1. CsH2N (Cm): HSE mean atomic volume 19.7 A^3/atom